First-principles data

We ran MACE-MPA-0 (machine-learned potential) on Mo3W5 (Im-3m, cubic) and found that its volume is 15.9 Å³/atom.
We ran rVV10 on ZrTaSnS6 (Cm) and found that its volume is 22.6 Å³/atom.
We ran rMS-RPBEl on Ag7Sn (Fmmm, orthorhombic) and found that its volume is 17.9 Å³/atom.
When Sr5Cu (P4/mmm, tetragonal) is calculated with r2SCAN+D3(BJ)-ATM, the volume is 44.1 Å³/atom.